First-principles data

Calculations on the 197Au Mössbauer spectrum of Sr2AuGa2 [C2/m] with r2SCAN meta-GGA yield a QS(Au) of 3.90 mm/s, a zz component of the Au electric-field-gradient tensor in its principal axis system of 36.2 ×10²¹ V/m² and a (V_xx − V_yy)/V_zz at the Au site of 0.31. Calculations on holes in ZnS [P3m1] with HSE06 + spin-orbit coupling yield a thermoelectric power (TEP) at 600 K with doping of 1e+18 per cubic centimetre of 659 μV/K, a thermoelectric power (TEP) at 600 K with doping of 1e+19 per cubic centimetre of 462 μV/K and a thermoelectric power (TEP) at 600 K with doping of 1e+20 per cubic centimetre of 271 μV/K. Calculations on gold-197 Mössbauer spectra of Au2BaKH6 [C2/c, No. 15] with r2SCAN meta-GGA yield a QS(Au) of -7.37 mm/s, a zz component of the Au electric-field-gradient tensor in its principal axis system of -66.9 ×10²¹ V/m² and a (V_xx − V_yy)/V_zz at the Au site of 0.49. Calculations on PuCeRb2Se4 [P2/m, No. 10] with r2SCAN+rVV10 yield a theoretical minimum direct band gap of 0.35 eV. With r2SCAN meta-GGA, we obtain for IrCoScB2 [I-4m2, No. 119] a (V_xx − V_yy)/V_zz at the B site of 0.63. Calculations on Na4SbO5 [I4, No. 79] with r2SCAN shifted to the HSE06 gap yield a direct-transition absorption coefficient α(589 nm) of 7.0 per μm. Calculations on IrAl2O6 [P42/mnm, No. 136] with r2SCAN meta-GGA yield a magnitude of the Ir spin magnetic moment with spin-orbit coupling of 0.23 Bohr magnetons. Calculations on InY3O [P-1, No. 2] with r2SCAN+rVV10 yield a DOS at E_F of 0.33 per eV per atom and a bare Sommerfeld coefficient of 3.90 mJ/(mol K²). Calculations on CrF3 (chromium(III) fluoride) [P4/mbm, No. 127] with r2SCAN + spin-orbit coupling yield a magnetic anisotropy constant K of 0.015 MJ/m³ and a MCA energy of 0.0050 meV per magnetic atom. Calculations on Ir2CaO6 [P-31m, No. 162] with r2SCAN + spin-orbit coupling yield an O orbital moment for magnetization along [120] of 0.023 Bohr magnetons, a μ_orb of Ir (spins ∥ [0.60 0 1]) of 0.075 Bohr magnetons and a μ_orb of O (spins ∥ [0.60 0 1]) of 0.027 Bohr magnetons. Calculations on Zn2Ir2Co2TaHf [P-4m2, No. 115] with r2SCAN meta-GGA yield a zz component of the Ir electric-field-gradient tensor in its principal axis system of -1.49 ×10²¹ V/m², a (V_xx − V_yy)/V_zz at the Ir site of 0.47, an absolute value of eQV_zz/h at the iridium nucleus of 29.4 MHz and a highest zero-field quadrupole resonance frequency of the Ir nuclei of 15.2 MHz. Calculations on MgCd3O4 [P-43m] with GW (G0W0@r2SCAN) yield a theoretical minimum direct band gap of 2.08 eV. With r2SCAN + spin-orbit coupling, we obtain for Zr2TiCo3 [Imma] a Ti orbital moment for magnetization along the c axis of -0.018 Bohr magnetons and a μ_orb of Ti (spins ∥ a) of -0.016 Bohr magnetons. Calculations on TiVSe4 [C2/m] with r2SCAN + spin-orbit coupling yield a magnetic anisotropy constant K of 0.099 MJ/m³ and a MCA energy of 0.079 meV per magnetic atom. Calculations on CdAg4Ge2S7 [Cc, No. 9] with r2SCAN meta-GGA yield an Ag rms displacement from equilibrium along a, ⟨u_a²⟩^(1/2), at 298 K of 0.193 Å, an RMS atomic displacement (Ag, b axis, 298 K) of 0.216 Å, a square root of the c-axis mean-square displacement (MSD) of Ag at 298 K of 0.191 Å, a Cd rms displacement from equilibrium along a, ⟨u_a²⟩^(1/2), at 298 K of 0.146 Å, an RMS atomic displacement (Cd, b axis, 298 K) of 0.151 Å and a square root of the c-axis mean-square displacement (MSD) of Cd at 298 K of 0.148 Å. Calculations on Zr2MnIn [Pmma] with r2SCAN meta-GGA yield a magnetic moment per atom of 0.00 μ_B/atom.